Calculated properties

AsSO5 (space group P-1) by r2SCAN → electron band mass 0.71 m_e
La2NiGaO6 (space group P2_1/c) by r2SCAN+U → electron band mass 1.70 m_e
Sr2CdWO6 (space group P2_1/c) by r2SCAN → electron band mass 2.10 m_e
Rb2ZnPd2O6 (space group C2/m) by r2SCAN → electron band mass 1.90 m_e
LiRhP2O7 (space group P21) by r2SCAN → electron band mass 1.70 m_e
MgVF6 (space group C2/m) by r2SCAN+U → electron band mass 15.00 m_e
AgCuAl2Se4 (space group I-42m) by r2SCAN → electron band mass 0.17 m_e
Li2PuAsN (space group I4/mcm) by r2SCAN → electron band mass 0.43 m_e
RbNa2InBr4 (space group P2/m) by r2SCAN+rVV10 → electron band mass 0.75 m_e
C4H10N8O8 (space group P2_1/c) by r2SCAN+rVV10 → electron band mass 6.90 m_e
Cs4Pa3PuS12 (space group Im-3m) by r2SCAN+rVV10 → electron band mass 4.40 m_e
CdIn2TiO6 (space group R3) by r2SCAN → electron band mass 0.37 m_e
Rb4LiCu3F12 (space group I4/mmm) by r2SCAN → electron band mass 0.76 m_e
Sr3CoNbO7 (space group P1) by r2SCAN+U → electron band mass 0.46 m_e
Ca2CdCl6 (space group C2/m) by r2SCAN+rVV10 → electron band mass 0.55 m_e
lithium hafnium chloride (space group P-31c) by r2SCAN+rVV10 → electron band mass 4.30 m_e
Co2Ge3O8 (space group C2/m) by r2SCAN+U → electron band mass 0.36 m_e
Li2DyYS4 (space group P2/m) by r2SCAN → electron band mass 0.49 m_e
Cs2RbTlCl4 (space group P2/m) by r2SCAN+rVV10 → electron band mass 0.71 m_e
NaFe(SeO3)2 (space group Pnma) by r2SCAN+U → electron band mass 7.80 m_e
elpasolite-type (NH4)2NaInF6 by r2SCAN → electron band mass 0.57 m_e
CsCaSb (space group P4/nmm) by r2SCAN+rVV10 → electron band mass 0.51 m_e
Na6SbP (space group P-6m2) by r2SCAN+rVV10 → electron band mass 0.14 m_e
C7H11N3O5 (space group P2_1) by r2SCAN+rVV10 → electron band mass 20.00 m_e
Mn2TiO6 (space group C2/m) by r2SCAN+U+rVV10 → electron band mass 2.70 m_e
Tl3Co2F7 (space group C2) by r2SCAN+U+rVV10 → electron band mass 0.75 m_e
TiGeO4 (space group I-4m2) by r2SCAN → electron band mass 1.20 m_e
TlCuHfSe3 (space group Cmcm) by r2SCAN → electron band mass 0.63 m_e
CaMn2Sb2 (space group P-3m1) by r2SCAN+rVV10 → electron band mass 0.89 m_e
K2MnSnI6 (space group R-3) by r2SCAN+U+rVV10 → electron band mass 0.64 m_e
Ba2V2OSe2F2 (space group I4/mmm) by r2SCAN → electron band mass 0.50 m_e
K2PbO2 (space group P-1) by r2SCAN → electron band mass 0.86 m_e